DFT results

Q: What does WC give for TiAgCu4 intermetallic in F-43m, cubic?
A: The formation energy per atom is -0.05 eV atom⁻¹.